Q: What does r²SCAN+rVV10 with HSE06 band edges give for a H monovacancy in CH10AlFN2O6P2 (space group Cmcm, #63) (on the 8f position with (x, y, z) = (0, 0.52, 0.63))?
A: The E_ZPL (hole capture, initial charge -1) is 4.04 eV, the Franck–Condon relaxation energy on hole trapping by the -1 charge state is 1.17 eV, the avg. phonon energy (h⁺ capture at q = -1) is 108 meV, the lower-bound Huang-Rhys factor for capture of a hole by the defect with charge -1 is 10.8, the classical barrier for nonradiative hole capture in charge state -1 is 1.77 eV and the luminescence peak if a centre of charge -1 captures a hole radiatively is 2.87 eV.